We ran hybrid DFT (HSE06) on the cesium potassium iridium oxide CsK2IrO4 (I4/mmm, No. 139) and found that its theoretical Eg^dir is 1.72 eV.
We ran hybrid DFT (HSE06) on the magnesium zinc molybdenum nitride MgZnMo2N4 (P-3m1, No. 164) and found that its theoretical Eg^dir is 2.60 eV and its theoretical fundamental gap including spin–orbit effects is 1.39 eV.
We ran hybrid DFT (HSE06) on SrPbBr2F2 (P4mm) and found that its theoretical Eg^dir is 4.38 eV, its theoretical fundamental gap including spin–orbit effects is 3.82 eV and its theoretical lowest direct bandgap including spin-orbit interaction is 3.91 eV.
We ran r2SCAN+rVV10 on InP2S7Tl (C2, No. 5) and found that its theoretical Eg^dir is 2.36 eV and its theoretical fundamental gap including spin–orbit effects is 2.18 eV.
We ran hybrid DFT (HSE06) on KPrCr2O8 (P-3m1) (remark: 4f levels left out) and found that its theoretical Eg^dir is 4.10 eV.
We ran GW (G₀W₀@r2SCAN) on Cd5(BO3)3F (Cm) and found that its theoretical Eg^dir is 4.10 eV, its QP weight at the VBM is 0.78, its Z factor at the conduction band edge is 0.85, its theoretical fundamental gap including spin–orbit effects is 4.00 eV and its theoretical lowest direct bandgap including spin-orbit interaction is 4.09 eV.
When the sodium copper zirconium selenide NaCuZr2Se5 (Cmcm, No. 63) is calculated with hybrid DFT (HSE06), the theoretical Eg^dir is 1.16 eV and the theoretical fundamental gap including spin–orbit effects is 1.05 eV.
When gadolinium dioxycarbonate (Gd2O2(CO3)) (Cmcm, No. 63) is calculated with hybrid DFT (HSE06), the theoretical Eg^dir is 5.84 eV.
When Ac2O6S (C2/c, No. 15) is calculated with DFT (r2SCAN), the theoretical Eg^dir is 5.57 eV and the theoretical fundamental gap including spin–orbit effects is 5.29 eV.
When ordered Cs0.8Rb0.2Br (I4/mmm, No. 139) is calculated with hybrid DFT (HSE06), the theoretical Eg^dir is 5.52 eV, the theoretical fundamental gap including spin–orbit effects is 5.34 eV and the theoretical lowest direct bandgap including spin-orbit interaction is 5.34 eV.
We ran hybrid DFT (HSE06) on NaAg2TcBr8 (P2/m) and found that its theoretical Eg^dir is 0.19 eV.
We ran hybrid DFT (HSE06) on AgBaLaSSe2 (Cmcm, No. 63) and found that its theoretical Eg^dir is 2.70 eV and its theoretical fundamental gap including spin–orbit effects is 2.24 eV.
We ran hybrid DFT (HSE06) on KSrPuCl6 (P-31c) and found that its theoretical Eg^dir is 3.71 eV.
We ran hybrid DFT (HSE06) on CeI3O9 (P21/c, No. 14) and found that its theoretical Eg^dir is 3.15 eV.
When LuTiO3I (C2/m) is calculated with hybrid DFT (HSE06), the theoretical Eg^dir is 2.91 eV, the theoretical fundamental gap including spin–orbit effects is 2.69 eV and the theoretical lowest direct bandgap including spin-orbit interaction is 2.79 eV.
We ran hybrid DFT (HSE06) on the manganese indium tin oxide MnIn2SnO6 (R-3, No. 148) and found that its theoretical Eg^dir is 1.82 eV and its theoretical fundamental gap including spin–orbit effects is 1.79 eV.